Computed values

[r²SCAN] CsSiH₂ (space group C2): mean bond length at the Cs site for 5-fold coordination = 3.163 Å